DFT results

PBE gives monoclinic ordered Ge0.5Si2.5N4 (space group Pm, no. 6) a lowest optical phonon at the zone centre (negative if imaginary) of 152.5 cm⁻¹, a mean electronic relative permittivity of 4.416 and a long-wavelength refractive index (mean over directions) of 2.102. r2SCAN+D3(BJ)-ATM gives trigonal ordered AlAs0.5Sb0.5 (space group P3m1, no. 156) a lowest optical phonon at the zone centre (negative if imaginary) of 38.56 cm⁻¹.